Simulation summary

PdZrF6 (P-31c) | r2SCAN | average atomic basin volume of palladium from Bader analysis 14.9 Å3 | average atomic basin volume of zirconium from Bader analysis 9.9 Å3 | average atomic basin volume of fluorine from Bader analysis 15.1 Å3
Ta2S3 (#182) | r2SCAN | second-order elastic constant C11 229 GPa | second-order elastic constant C12 60.4 GPa | second-order elastic constant C13 66.1 GPa | second-order elastic constant C33 204 GPa | second-order elastic constant C44 83.0 GPa
Ba2HoSbO6 (Fm-3m) | r2SCAN | shear modulus μ 90.2 GPa | Young's modulus 225 GPa | Poisson coefficient 0.25 | calculated density 7.33 g/cc | bulk modulus under hydrostatic loading 148 GPa | elastic anisotropy (universal index) 0.11
HgC12N6H8Cl2 (#2) | r²SCAN+rVV10 | hole effective mass along a direction 3° from [011] 0.82 m_e | hole effective mass along a direction 5° from [01−1] 5.8 m_e
La3Cu2Ag4 (#12) | r2SCAN | second-order elastic constant C46 3.8 GPa
LiCe4Ge4 (#62) | r2SCAN | cell volume per atom 25.6 Å³ per atom
Rb3K2NpO6 (#12) | HSE06 | theoretical lowest direct bandgap 3.35 eV | theoretical band gap with SOC 2.93 eV | theoretical minimum direct band gap with spin-orbit coupling 2.95 eV
Ba3CoO4 (#15) | r²SCAN+U shifted to the HSE06 gap | RI at 589 nm (vibration direction 29° from a) 2.03 | refractive index at 57° from [001] at a wavelength of 589 nm 2.04 | real part of the refractive index for E ∥ b at 589 nm 2.06
Rb3AgMo2O8 (P-3m1) | r²SCAN shifted to the HSE06 gap | long-wavelength limit of the optical refractive index n_∞ 1.84 | electronic dielectric constant 3.38 | refractive index at 589 nm 1.87 | zero-frequency electronic birefringence Δn(0) 0.023 | double refraction for 589 nm light 0.022 | V-number 32
Sr3Cu2In3 (#12) | r2SCAN | bandwidth of hyperbolic dispersion 0.00 eV | average interband ε₂ between 800 and 2500 nm 33
NaAlGeSe3 (#11) | r²SCAN+rVV10 | CBM effective mass 0.35 m_e
Cs3AuF7 (#127) | r2SCAN | formation energy per atom -2.21 eV per atom